First-principles data

KLYF (KLiYF5) in P2_1/c, zirconium at the yttrium position by hybrid DFT (HSE06) => (+/0) defect level above the top of the valence band 7.26 eV, (+/0) defect level below the bottom of the conduction band 2.30 eV, (0/-) defect level above the top of the valence band 9.53 eV, (0/-) defect level below the bottom of the conduction band 0.03 eV
BaTiCuAs2 in I-4m2, dilute solid solution of silicon by DFT (r2SCAN) (remark: it replaces As; with a chemical potential of -0.74 eV for the replaced atom) => solution energy E_sol (elemental solute reference) 0.42 eV
rock-salt tantalum carbide in Fm-3m, dilute magnesium at the tantalum position by DFT (r2SCAN) => ΔH_sol at saturation -0.29 eV, solute misfit volume -0.2 Å³ per solute atom
(110)-oriented antiperovskite Fe3SnC surface in Pm-3m, FeSnC termination above 2 Fe and, on the other side, 2 Fe termination above FeSnC by DFT (r2SCAN) => surface energy γ̄ (mean of top and bottom surfaces) 1.75 J m⁻², average of the principal surface stresses (mean of both faces, tension positive) 0.6 N/m
ordered Hf0.5Zr0.5O2 in Pc, complex formed by magnesium at the hafnium position and scandium at the hafnium position, ordered alloy phase by hybrid DFT (HSE06) => M_tot (q = -1) 0 μB, M_tot (q = -3) 0 μB
(01-1)-oriented CuCr2O6 surface in P-1, O termination above Cr by DFT (r2SCAN) => local magnetic moment of the topmost Cr atoms 0.51 μB, local magnetic moment of the topmost Cu atoms 0.40 μB
AgGeSbO5 in C2/c, missing silver atom by r2SCAN with HSE06 band edges (remark: further charges may be stable) => number of unpaired electrons per defect of charge 0 1, number of unpaired electrons per defect of charge -1 0.00
(111)-oriented HoPd2Sn surface in Fm-3m, half a layer of Ho termination above Pd by DFT (r2SCAN) => specific surface energy 1.37 J m⁻²
(10-10)-oriented SrAs surface in P-62m, Sr termination above 2 As, Sr and Sr2As2 by r2SCAN+rVV10 => shift of the outer Sr atoms toward the vacuum, relative to the slab midplane -0.15 angstrom
(110)-oriented WAl12 surface in Im-3, half a layer of Al termination above 2 Al and 2 Al by DFT (r2SCAN) => specific surface energy 1.18 J m⁻²
vanadyl phosphate (VO(PO4)) in P4/n, niobium at the vanadium position by r2SCAN+rVV10 with HSE06 band edges => number of unpaired electrons per defect of charge +3 1, number of unpaired electrons per defect of charge +2 0.00, number of unpaired electrons per defect of charge 0 0.00
HfTeO5 in C2/c, (11-2) surface, ending in 2 O over O by DFT (r2SCAN) => specific surface energy 0.97 J m⁻²